First-principles data

formula, symmetry, system, theory, result
Al4NP3, "Amm2, orthorhombic", (001)-plane biaxial strain: +0.75%, PET-OMAD-S (machine-learned potential), atomic volume 17.6 Å^3/atom
AlRhIrTi, "I-4m2, tetragonal", -, HSE06, elastic Debye temperature θ_D 476.0 K
Co3CuAl4, P4/mmm, -, HSE06, formation energy per atom -0.39 eV/atom
Ge5C3, I-42m, -, PBEsol on HSE06 bands+SOC, μ_e along c at 300 K 2676 cm²/(V s)